{"formula": "YInSe2", "sg": "R-3m, #166", "xc": "r2SCAN+rVV10", "net moment [μB per atom]": 0.00}
{"formula": "Ga3SiCN3", "sg": "Pm, #6", "xc": "derived from AFQMC on cohesion (with the RPA's size correction)", "correlation contribution to the cohesive energy [eV per atom]": 2.08}
{"formula": "Li3SrPd", "sg": "P-1", "xc": "r²SCAN", "shear modulus [GPa]": 6.4, "Young's modulus [GPa]": 17.4}
{"formula": "boron triiodide", "sg": "P6_3/m, #176", "xc": "evGW0", "calculated band gap [eV]": 4.96}
{"formula": "Ba3LaH8", "sg": "Pm-3m, #221", "xc": "r²SCAN", "volume [Å³ per atom]": 19.1}
{"formula": "MgTi4Co5", "sg": "R-3m, #166", "xc": "GGA-PBEsol", "volume [Å³ per atom]": 12.7}
{"formula": "Cs2Li2GeO4", "sg": "Ibam, #72", "xc": "r²SCAN", "calculated band gap [eV]": 4.73}
{"formula": "CaMo2O4(210)", "sg": "Fd-3m, #227", "xc": "r2SCAN+U", "surface energy [J/m²]": 1.65}